Calculated properties

## Ti-Nb-Mo compound TiNb2Mo3 (P4/mmm), (110)-oriented surface, 9.0 Å thick layer
PBEsol results
work function Φ: 4.6 eV

## HfAuN (hafnium gold nitride), (010) slab, about 10 Å thick, orientation given in the ordered crystal's axes, with mercury in place of the outermost gold
HISS results
remark: doubtful
work function Φ: 3.9 eV

## C3OTi4(11-20) (R-3m), 7.6 Å thick layer
HSE06 results
work function Φ: 3.3 eV

## PtSi (platinum silicide), (101) slab, thickness ≈ 8 Å
HSE06 results
work function Φ: 4.7 eV

## Ti3Cu2O (titanium copper oxide) (P4_132), (001)-oriented surface, 5.0 Å thick layer
PBEsol results
work function Φ: 3.9 eV

## W-Rh-Pt compound WRhPt (Imm2), (100)-oriented surface, 4.1 Å thick layer
LDA results
work function Φ: 5.0 eV

## Cr-Co compound CrCo3, (0001) slab, thickness ≈ 8 Å
PBEsol+SOC results
remark: doubtful
work function Φ: 5.2 eV

## LaNiO3 (C2/c), (010) surface, 10.9 Å film
HSE06 results
remark: doubtful
work function Φ: 6.2 eV

## Sc-Pt-Ni-Au compound Sc4PtNi2Au (R-3m), (10-10)-oriented surface, 3.9 Å thick layer
r2SCAN+rVV10 results
work function Φ: 3.2 eV

## Fe-Pt-Ni compound Fe2Pt4Ni3 (C2/m), (110)-oriented surface, 10.2 Å thick layer
r2SCAN results
work function Φ: 4.7 eV

## Ti2RhSi2 (titanium rhodium silicide) (P4/mbm), (100)-oriented surface, 6.1 Å thick layer
LDA results
work function Φ: 4.4 eV

## CoCu7 (P21/m), (010) surface, 5.0 Å film
r2SCAN results
remark: doubtful: the cell isn't fully relaxed
work function Φ: 4.4 eV

## Ni8Sb (I4/mmm), (001) surface, 7.2 Å film
MVS results
work function Φ: 4.9 eV

## Hf-Ru-Zn compound Hf5Ru4Zn (P4/mmm), (101)-oriented surface, 12.6 Å thick layer
PBEsol results
work function Φ: 3.9 eV

## Ag-Cu compound AgCu (P2_1/m), (001)-oriented surface, 12.0 Å thick layer
PBEsol results
work function Φ: 4.5 eV

## Sc3SeTe(010) (P2_1/m), 5.8 Å thick layer
r2SCAN results
remark: doubtful: the cell's symmetry or starting geometry may have kept it from a lower structure
work function Φ: 3.2 eV

## Ti-Ta compound TiTa2 (I4/mmm), (110)-oriented surface, 7.0 Å thick layer
TASK results
work function Φ: 4.6 eV

## Ba-Sr compound Ba2Sr7, (10-11) slab, ≈10-Å-thick layer, film plane {811} in the underlying cubic frame
optB88-vdW results
work function Φ: 2.5 eV

## La-Pd-Cu-Al compound La3Pd2CuAl3 (P-62m), (10-10)-oriented surface, 6.3 Å thick layer
r2SCAN+SOC results
work function Φ: 2.5 eV

## La-Pd-Au-Sn compound LaPdAuSn2 (P4/nmm), (100)-oriented surface, 6.9 Å thick layer
HSE12 results
work function Φ: 4.1 eV

## Ir2PtGe4 (iridium platinum germanide) (C2/m), (001)-oriented surface, 5.6 Å thick layer
PBEsol results
work function Φ: 4.6 eV

## Nb2S (niobium sulfide) (C2/m), (100)-oriented surface, 6.8 Å thick layer
HSE06 results
work function Φ: 3.8 eV

## W-Ir-Al compound WIr2Al8 (Immm), (001)-oriented surface, 11.0 Å thick layer
r2SCAN results
work function Φ: 4.8 eV

## Rh-Pt-Ga compound Rh4PtGa5 (P4/mmm), (110)-oriented surface, 6.2 Å thick layer
GAM results
work function Φ: 4.5 eV